First-principles data

Task: estimate the Boltzmann equation in PET-OMat, on a structure that the potential relaxed and DFT didn't, with Co's mass set to 100 result for CoPt3O6 (Cmmm) (temperature: 300, mass of: Co, mass: 100.0).
Answer: average phonon linewidth-to-frequency ratio at 300 K from the Boltzmann transport equation using a machine-learned potential with the mass of one element altered 0.64 %, wave-like tunneling fraction of κL at 300 K from the Boltzmann transport equation with a machine learning potential and one element's atomic mass altered 0.57 %, four-phonon scattering fraction for heat-carrying phonons at 300 K (BTE, MLIP, one element's mass changed) 6.1 % and mean free path above which phonons carry half of the heat at 300 K (Boltzmann transport equation, machine-learned potential, altered mass for one element) 123.3 nm